Simulation summary

CrBr3 (chromium tribromide), 2D form, both in-plane lattice constants changed by +1.5% / optB86b-vdW / EA 4.92 eV
WS2 (tungsten disulfide), 2D form, both in-plane lattice constants changed by +0.75% / LDA / EA 4.08 eV
Bi2Te2Se, 2D form, both in-plane lattice constants changed by -2% / r2SCAN+D3(BJ) / EA 4.11 eV
SnSiSSe3, 2D form, in the SnGeSSe3 lattice / r2SCAN (remark: doubtful) / EA 5.72 eV
GaS (gallium(II) sulfide), 2D form, in-plane uniaxial ε = +1.6%, ⊥ shortest lattice translation, other dimensions kept constant / PBE / EA 3.97 eV
La2GeBr2, 2D form, both in-plane lattice constants changed by +0.8% / PBEsol / EA 4.26 eV
BiSbSe3, 2D form, both in-plane lattice constants changed by +2.4% / HSE03 (remark: doubtful) / EA 5.22 eV
W3S5Te, 2D form, both in-plane lattice constants changed by +1.5% / LDA (remark: doubtful) / EA 3.53 eV
WSe2 (tungsten diselenide), 2D form, in the WS2 lattice / HSE06 / EA 3.34 eV
InGaSSe, 2D form / PBE+D4 / EA 4.44 eV
WTe2 (tungsten ditelluride), 2D form, uniaxial ε = -1.5% along the shortest lattice translation / SCAN / EA 3.52 eV
PbO, sheet, -3% uniaxial strain in its plane, at right angles to a shortest lattice vector / PBE / EA 2.00 eV
ordered W0.5Mo0.5S2, 2D form, both in-plane lattice constants changed by +0.5% / LDA / EA 4.25 eV
InSbS3, 2D form, in the BiSbS3 lattice / PBE / EA 4.63 eV
ordered InSe0.5S0.5, 2D form, both in-plane lattice constants changed by +1% / optB88-vdW (remark: doubtful) / EA 4.78 eV
Ge2SiP3, 2D form / HSE06@PBE / EA 3.66 eV
SnGeSe2, sheet / PBE0@PBE / EA 3.50 eV
ordered Mo0.25W0.75Se2, 2D form, both in-plane lattice constants changed by +2% / PBE / EA 3.96 eV
ZrPtSe2Te2, sheet, +1.5% biaxial strain in its plane / PBEsol (remark: doubtful) / EA 4.55 eV
GeBiSbS4, sheet / PW91 / EA 4.97 eV
In2Sb2STe5, 2D form / PBE (remark: doubtful) / EA 4.81 eV
GeSb2S4, 2D form / rev-vdW-DF2 (remark: doubtful) / EA 6.13 eV
H4MgCdO4, 2D form / PBEsol / EA 1.58 eV
CuBr (copper(I) bromide), 2D form / LDA / EA 3.48 eV